Calculated properties

Calculations on ilmenite-type ZnSiO3 (R-3) with r2SCAN yield a calculated E_g of 4.72 eV.
Calculations on beta-PbO (Pbcm) with G0W0 with spin-orbit coupling yield a calculated E_g of 2.97 eV. In experiments on it, the band gap is 2.8 eV (massicot).
With HSE06, we obtain for tetragonal CdBeGe2P4 (I-4, no. 82) a calculated E_g of 1.72 eV.
With HSE06, we obtain for orthorhombic LuWN2 (lutetium tungsten nitride) (Pnma, no. 62) a calculated E_g of 0.00 eV.
Calculations on tetragonal Pd31IrLa16B32C16 (I-42m, no. 121) with r2SCAN yield a calculated E_g of 0.00 eV.
Calculations on cubic ordered W0.25Mo0.75 (Fm-3m, no. 225) with LDA yield a calculated E_g of 0.00 eV.
Calculations on monoclinic Li2NiO3 (lithium nickel oxide) (C2/m, no. 12) with HSE06 yield a calculated E_g of 2.87 eV.
With r2SCAN+rVV10, we obtain for LaPrCr2O6 (Pmc21) (remark: 4f levels left out) a calculated E_g of 2.48 eV.
Calculations on orthorhombic La2AgN (lanthanum silver nitride) (Cmcm, no. 63) with HSE06 yield a calculated E_g of 0.00 eV.
With HSE06, we obtain for trigonal K2Ge2Si2O7 (P-3m1, no. 164) a calculated E_g of 4.50 eV.
With HSE06, we obtain for cubic Ga8Sb7N (F-43m, no. 216) a calculated E_g of 0.00 eV.
Calculations on Tl2BeGeTe4 (I-42m) with r2SCAN yield a calculated E_g of 0.77 eV.
Calculations on orthorhombic CuMgInTe3 (copper magnesium indium telluride) (C222_1, no. 20) with HSE06 yield a calculated E_g of 1.52 eV.
Calculations on B2 PdZr with r2SCAN yield a calculated E_g of 0.00 eV.
With HSE06, we obtain for Cd3In2Se6 (P3m1) a calculated E_g of 0.00 eV.
Calculations on orthorhombic BaZnC2N4 (Pbca, no. 61) with an optimally tuned hybrid with spin-orbit coupling yield a calculated E_g of 6.20 eV.